Simulation summary

With r2SCAN, we obtain for tetragonal Ru2ErSi2 [No. 139] a magnetic moment of 0.60 Bohr magnetons per atom. Calculations on SnInS2Br [P21/m] with LDA yield a calculated energy gap of 1.10 eV. With r2SCAN, we obtain for the point defect Pt$_\text{Ag}$ in Sc$_{2}$IrAg [P4/mmm, No. 123] (substitution level 1/8) an a-axis length of 4.704 Å, a unit-cell edge length c of 3.224 Å, a mean dopant–neighbour distance over the 14 closest atoms of 3.026 Å and an atomic volume change ΔΩ/Ω$_{0}$ of -0.592 %. Calculations on a sheet of SnPO3F [P21/c] (1 layer) with HSE06 (remark: doubtful: it includes the strain energy of another functional's geometry) yield a formation energy from the elements of -2.14 eV/atom.